First-principles data

- diamond cubic Si (Fd-3m), Al on Si's site next to Zn on Si's site, charge 0, spin 1/2, about Cs symmetry, nucleus: Si with 4 Si at 2.36 to 2.37 Å, 3.82 Å from the atom with the most spin, mean of 2 alike: HSE06 (remark: the cell is far too small for this state; the isotropic part lacks core polarization) ²⁹Si A-tensor principal component of least magnitude -1.95 MHz, ²⁹Si hyperfine parameter A2 (principal values ordered by magnitude) -2.09 MHz, ²⁹Si principal hyperfine coupling constant of largest magnitude -10.8 MHz
- 4H-SiC, nearest-neighbor Al_Si–Hᵢ pair, 4H polytype, charge -1, spin 1/2, on the quasi-cubic site of Si, about Cs symmetry, nucleus: Si with 4 C at 1.88 to 1.89 Å, 3.98 Å from the atom with the most spin: HSE06 (remark: this charge is never the stable one; the isotropic part lacks core polarization) ²⁹Si A-tensor principal component of least magnitude -27.3 MHz, ²⁹Si hyperfine parameter A2 (principal values ordered by magnitude) -27.5 MHz, ²⁹Si principal hyperfine coupling constant of largest magnitude -36.2 MHz